DFT results

| formula | case | theory | remark | impurity-induced excess boundary resistance (resistance × area) [fΩ m²] | areal resistance [fΩ m²] | mean probability of electron backscattering at the interface [%] | areal Landauer conductance [×10¹⁵ S/m²] |
|---|---|---|---|---|---|---|---|
| substitutional S on the Ni site at the Σ5(210)[001] symmetric tilt grain boundary of CsCl-type NiAl | 2.73 solute atoms per nm² | LAK + Landauer transport | the same calculation in r2SCAN missed its lab check on pure metals' clean boundaries; the solute changed the boundary's structure; may not be converged | 0.401 | 1.25 | 55.9 | 0.4465 |
| Sc at a (112̄1)[11̄00] STGB in hcp Ru | substituting for Ru, 2.39 solute atoms per nm² | LAK + Landauer transport | the same calculation in r2SCAN missed its lab check on pure metals' clean boundaries; may not be converged | 0.18 | 0.578 | 47.6 | 0.8232 |
| W solutes at the symmetric Σ11 (113)[11̄0] tilt boundary in fcc Cu | substituting for Cu, 4.72 solute atoms per nm² | LAK + Landauer transport | the same calculation in r2SCAN missed its lab check on pure metals' clean boundaries; may not be converged | 1.15 | 1.22 | 58.0 | 0.4762 |
| Cu at the Σ9 (114)[1-10] symmetric tilt grain boundary in bcc Mo | substituting for Mo, 2.37 solute atoms per nm² | r2SCAN + Landauer transport | this method missed its lab check on pure metals' clean boundaries; may not be converged | -0.067 | 0.824 | 50.3 | 0.6105 |